Crystal & Space group & Functional & Density of states within about 0.4 eV of the Fermi level [states/eV per atom] \\
\hline
La2Rh3CuGa4 & P-4m2 & HSE & 0.591 \\